Calculated properties

Measurements on unstrained BaTiO3 (Pm-3m) find a band gap of 3.41 eV (thermal gap from high-temperature equilibrium conductivity (above 600 C), conductivity minimum vs PO2). DFT-PBEsol predicts that BaTiO3 (space group Pm-3m) (on the lattice of BaZrO3) has a calculated minimum direct band gap of 1.711 eV.
DFT-PBE gives WReO6 (space group P4/mmm) (-3.6% biaxial strain in the (001) plane) a lattice constant a of 3.663 Å, a c of 7.646 Å, a crystal density of 7.544 g/cm³, an average nearest-neighbor distance of 1.844 Å, a longest O–neighbour distance in the first coordination sphere of 1.939 Å and a strain perpendicular to the (001) plane of 0.585 %.
Experimentally, Rb2O2 (Immm) has a formation enthalpy of -472 kJ/mol, or -1.223 eV/atom (298 K). DFT-r2SCAN gives RbO (space group Fm-3m) (remark: doubtful) a formation enthalpy of -0.44 eV per atom.
DFT-r2SCAN predicts that MoTi (space group R-3m) has a formation enthalpy of 0.20 eV per atom.
DFT-PBE gives CaPbTi2O6 (space group I4mm) a calculated energy gap of 2.09 eV.
DFT-PBEsol predicts that GeSi2O6 (space group C222) (uniaxial strain ∥ [001]: -1.5%) has an energy relative to the unstrained structure of 0.802 meV atom⁻¹ and a uniaxial tensile stress (negative in compression) of -1.127 GPa.
DFT-r2SCAN gives W2N (space group P-31m) (+2% biaxial (0001) strain at constant perpendicular cell length) (remark: doubtful) a mean density of states in a window of roughly ±0.2 eV centred on E_F of 0.480 states/eV per atom.
As measured, SnS2 (berndtite, P-3m1) has a band gap of 2.1 eV. HSE06@PBE predicts that SnS2 (space group I-42d) has a calculated energy gap of 2.84 eV.
PET-OMat-S (machine-learned potential) gives SnMn2CdO6 (space group P-3m1) a G_Hill of 44.46 GPa, a polycrystalline Young's modulus (Hill) of 120.6 GPa, an elastic stiffness coefficient c11 of 180.6 GPa, an elastic stiffness coefficient c12 of 110.5 GPa, an elastic stiffness coefficient c13 of 109.7 GPa and an elastic stiffness coefficient c33 of 246.8 GPa.
DFT-PBEsol gives ZnCd2S3 (space group I-4m2) (uniaxial strain ∥ [100]: +2%) an average electron effective mass of 0.13 m_e.
PBE+D3(BJ) predicts that 1T-PtSe2 (space group P-3m1) (-4.5% biaxial (0001) strain at constant perpendicular cell length) (remark: without LO-TO splitting) has a top zone-centre optical mode of 234 cm^-1.
Experiment gives unstrained MoC (phase not stated) a density of 8.48 g/cm³ (pycnometry). DFT (LDA) gives MoC (space group P3m1) (+3% biaxial strain in the (0001) plane) a lattice constant a of 3.610 Å, a c of 20.93 Å, a crystal density of 7.590 g/cm³, an average nearest-neighbor distance of 2.059 Å, a shortest C nearest-neighbour distance of 2.021 Å and a longest C–neighbour distance in the first coordination sphere of 2.174 Å.